Calculated properties

HSE06 gives MgNiGe$_2$O$_6$ in P2$_1$/c a calculated band gap of 4.20 eV. r2SCAN gives Ca$_3$Ag$_8$ in C2/m a volume of 22.1 Å³/atom.